crystal  symmetry  system  theory  remark  work function Φ [eV]
hexagonal MgScAu2Si2(11-20) surface  P-6m2  4.2 Å thick film  optB88-vdW  -  4.5
PtPd8As2  C2/m  (110) surface, 3.8 Å film  r2SCAN+SOC  -  4.7
Nb2W  -  film, in (001) orientation,, thickness of about 10 Å, with substitution of the outermost Nb by Ta  optPBE-vdW  -  4.3
tetragonal HfTaMn2(110) surface  P4/mmm  8.7 Å thick film  DFT-PBEsol  -  4.5
hexagonal La3RhAl3Ge2(10-10) surface  P-62m  6.2 Å thick film  hybrid DFT (HSE06)  -  3.0
Mg4PdAl  -  film, in (100) orientation,, thickness of about 10 Å, with substitution of the outermost Mg by Cd  MS-B86bl  -  4.0
CoSb2O3Br2  -  Pb substitutional on Sb in a sheet, 25% Pb substitution  DFT-PBEsol  not the ground state; doubtful  5.3
Ta4Mo3  R3m  (11-20) surface, 9.1 Å film  DFT-PBEsol  -  4.7
VFePtPd  I-4m2  (100) surface, 7.5 Å film  vdW-DF2  doubtful  4.5
trigonal Zr3Ta2AlC2(11-20) surface  P3m1  6.3 Å thick film  HISS  -  3.2
ScRuIn  -  film, in (10-10) orientation,, ~11 Å thick, indexed on the ordered crystal's axes, outermost In replaced by Si  hybrid DFT (HSE06)  -  4.1
TiSTe  P2/m  sheet, 2 layers  DFT (LDA)  -  5.2
Hf5AlPb2  -  film, in (101) orientation,, slab thickness of about 7 Å  hybrid DFT (HSE06)  -  3.6
LaZn2In  -  film, in (001) orientation,, thickness: approx. 8 Å, indexing: ordered cell  hybrid DFT (HSE06)  -  3.7
monoclinic Ni7Al3(010) surface  C2/m  5.4 Å thick film  DFT (r2SCAN)  -  4.7
cubic CaLaZnIn(110) surface  F-43m  8.0 Å thick film  vdW-DF3-opt1  -  3.6
hexagonal SrPdP(11-20) surface  P63/mmc  10.2 Å thick film  BLYP  -  3.3
tetragonal MgSnBi2(110) surface  I-42d  14.2 Å thick film  r2SCAN+SOC  -  4.2
SrNi4P2  -  (001) film, about 9 Å thick (on the ordered crystal's own axes)  DFT (r2SCAN)  -  3.5
orthorhombic TiMo(010) surface  Pmmn  11.0 Å thick film  DFT (r2SCAN)  -  3.5
tetragonal HfZrNb2Si2(100) surface  I4mm  7.6 Å thick film  vdW-DF3-opt1  -  4.2
TiMo2Al2  -  film, in (100) orientation,, thickness: approx. 10 Å, indexing: ordered cell  optB88-vdW  -  4.1
MgScNiCu  F-43m  (110) surface, 4.4 Å film  TASK  -  2.9
rhombohedral VCo2Ni(0001) surface  R-3m  17.9 Å thick film  DFT-PBEsol  doubtful  5.2